{"formula": "amorphous InGaZnO4 (cooled at 270 K/ps)", "case": "O atom (neighbours Ga at 1.86 Å (which has 4 O), Ga at 1.99 Å (5 O), Zn at 2.04 Å (4 O), Zn at 2.47 Å (4 O); 2.45 Å from the defect) at an O vacancy holding one H (charge +1; as H on metal; the missing O was bonded to 1 Ga and 3 Zn; nearest metals Ga at 1.8 Å, Zn at 2.1 Å, Zn at 2.3 Å, Zn at 2.8 Å and Zn at 2.9 Å)", "xc": "LAK ΔSCF on r2SCAN geometries", "remark": "not checked against measurements; a learned potential made the glass; without the cell's charged background, about 0.2 eV higher per unit of positive charge", "core-level O 1s binding-energy shift (relative to its element's mean in the defect-free film) [eV]": 0.38}